PBE+D3(BJ) predicts that ZnCd3O4 (#221) (remark: doubtful: it includes the strain energy of another functional's geometry) has an energy of mixing from CdO and ZnO in the Fm-3m structure of 70.89 meV/atom.
DFT-PBEsol predicts that ZnCdO2 (#123) (remark: doubtful: it includes the strain energy of another functional's geometry) has an energy of mixing from CdO and ZnO in the Fm-3m structure of 106.6 meV/atom.
DFT-r2SCAN gives Zn3CdO4 (#221) (remark: doubtful: the cell and its end members may not have kept one structure) an energy of mixing from CdO and ZnO in the Fm-3m structure of 100.6 meV/atom.